{"compound": "InGaZnO4 in a low-density amorphous state at 5.24 g/cm³", "system": "O atom (neighbours Ga at 1.84 Å (which has 3 O), Ga at 1.85 Å (4 O), Zn at 2.13 Å (4 O); 3.32 Å from the defect) at an O vacancy (charge +1; the missing O was bonded to 2 Ga and 1 Zn; nearest metals Ga at 1.8 Å, Zn at 2.1 Å, Ga at 2.7 Å, Zn at 3.1 Å and Zn at 3.6 Å)", "method": "LAK on r2SCAN geometries", "remark": "not checked against measurements; a learned potential made the glass; this form is never the stable one in HSE06", "¹⁷O a_iso [MHz]": -46.0, "smallest-magnitude ¹⁷O A-tensor principal component [MHz]": -35.3, "¹⁷O hyperfine principal value (intermediate in magnitude) [MHz]": -35.6, "oxygen-17 principal hyperfine parameter A of largest magnitude [MHz]": -67.2}